DFT results

We ran DFT-HSE06 on Al on Si's site next to Be on Si's site in 4H-SiC (P63mc) (4H polytype, charge -1, spin 1, on the hexagonal site of Si and the hexagonal site of Si, about C1 symmetry, nucleus: Si with 4 C at 1.84 to 1.90 Å, 1.87 Å from the atom with the most spin) (remark: the ground state is unsure; the isotropic part lacks core polarization) and found that its Fermi-contact hyperfine coupling a for silicon-29 is 13.2 MHz and its A_dip(²⁹Si) (A∥ = A_iso + 2A_dip) is -0.51 MHz.
When Bi on Si's site next to Se on Si's site in diamond cubic Si (Fd-3m) (charge 0, spin 1/2, about C3v symmetry, nucleus: Si with 3 Si at 2.33 to 2.34 Å and 1 Se at 2.44 Å, with the most spin, mean of 3 alike) is calculated with DFT-HSE06 (remark: probably depends on the cell's size; the isotropic part lacks core polarization), the Fermi-contact hyperfine coupling a for silicon-29 is -21.2 MHz and the A_dip(²⁹Si) (A∥ = A_iso + 2A_dip) is -11.6 MHz.